Simulation summary

Within DFT-PBE, Mg3CdZn2S6 (P3m1) is found to have a formation energy of -1.07 eV per atom. Within DFT-PBEsol, ScLa3 (Imm2) (-2.4% [010] uniaxial strain) is found to have a volume of 31.4 Å³ per atom. Within CHGNet 0.3.0 (machine-learned potential), zinc tin nitride (ZnSnN2) (P3m1) is found to have a shear modulus (Hill average) of 27.90 GPa, a Young's modulus (Hill average) of 76.48 GPa, an elastic constant C11 of 155.4 GPa, an elastic constant C12 of 87.14 GPa, an elastic constant C13 of 67.61 GPa and an elastic constant C33 of 135.6 GPa. Within HSE06@PBE, magnesium bromide (MgBr2) (P-3m1) (same cell size and shape as MgCl2) is found to have a calculated smallest direct gap of 5.971 eV. Ag3Co3Fe2 (P4mm) (-1.2% [100] uniaxial strain) was studied in SevenNet-0 (machine-learned potential), where its energy relative to the unstrained cell equals 0.344 meV/atom and its uniaxial stress, positive in tension equals -0.648 GPa. Within PET-OMAD-S (machine-learned potential), Pb2TeS (P-4m2) (remark: without LO-TO splitting) is found to have a highest zone-center phonon of 184 cm⁻¹. ZnLu2S4 (Fd-3m) was studied in PET-OMat-S+D3(BJ) (machine-learned potential), where its longitudinal speed of sound in a polycrystal equals 4.445 km/s, its transverse speed of sound in a polycrystal equals 2.291 km/s and its elastic Debye temperature equals 272.6 K. Within DFT-PBEsol, Hg9Co2K (P6/mmm) (remark: doubtful: it relaxed to a cell whose proportions differ from the given one's by over 8%) is found to have a density of states within about 0.4 eV of the Fermi level of 0.637 states/eV per atom, a spin polarisation near the Fermi level of -43.13 % and a largest spin moment on one atom of 1.040 μB. Within DFT-PBEsol, Ga3Y2N5 (I4/mmm) (same cell size and shape as Y2Sc3N5) is found to have a lowest optical phonon at the zone centre (negative if imaginary) of -268.4 cm⁻¹. Within DFT-PBE, WNb3Se8 (Imm2) (remark: doubtful) is found to have a density of states within about 0.4 eV of the Fermi level of 0.591 states/eV per atom. K2TlIn (F-43m) (-1.6% uniaxial strain along [110]) was studied in PET-MAD-S 1.6 (machine-learned potential), where its energy relative to the unstrained cell equals 0.542 meV/atom and its uniaxial stress, positive in tension equals -0.349 GPa. Within PET-OMat-S (machine-learned potential), hafnium carbide (HfC) (Fm-3m) (same cell size and shape as TiC) (remark: without LO-TO splitting) is found to have a highest zone-center phonon of 609 cm⁻¹.